Calculated properties

* SiO2 (amorphous, surface OH: 4.1 nm⁻²), band of the O-C stretch of CH3 bonded to O (mixed with the skeletal bend at Si bonded to C and three O; Si-O stretch of O bonded to C and Si; the higher in wavenumber of 2 such; one mode per cell) at the reacting site after the step O-H* + SiPh(OMe)3 → O-SiPh(OMe)2* + MeOH, 1.5 nm² cell: r2SCAN+rVV10 (remark: one small patch, and a learned potential made the glass; the product may have lower forms) bond length averaged over the stretching bonds 1.426 Å, bond-projected interatomic force constant in Cartesian coordinates 20.6 eV/Å², contribution of the assigned motion to the band 49 %
* Si(110) with adsorbed H covering the rest of the surface, band of the Ge-H stretch of GeH3 bonded to Si (mixed with the Si-H stretch of SiH bonded to three Si; one mode per cell) at the reacting site before the step GeH3* → GeH* + H2(g) (at two bonded surface atoms (Si-GeH3 and Si-H)), 1.3 nm² cell: r2SCAN+rVV10 bond length averaged over the stretching bonds 1.524 Å, bond-projected interatomic force constant in Cartesian coordinates 16.2 eV/Å², contribution of the assigned motion to the band 55 %
* β-Si3N4(0001) with 6.0 NH2 and 6.0 NH per nm², band of the N-H stretch of hydrogen-bonded NH bonded to two Si (the higher in wavenumber of 2 such; one mode per cell) at the reacting site after the step N-H* + SiMe3Cl → N-SiMe2Cl* + CH4, 1.5 nm² cell: DFT (PBEsol) (remark: the product may have lower forms) bond length averaged over the stretching bonds 1.044 Å
* hydroxylated monoclinic HfO2(-111) slab carrying 2.3 bridging and 2.3 terminal OH groups per square nanometer, band of the O-H stretch of OH bonded to Hf (one mode per cell) at the reacting site before the step OH* + EtSH → SEt* + H2O, 1.3 nm² cell: rev-vdW-DF2 bond length averaged over the stretching bonds 0.972 Å